Q: What does MACE-MPA-0 (machine-learned potential) give for AgCu (No. 221)?
A: The formation energy is 0.12 eV/atom.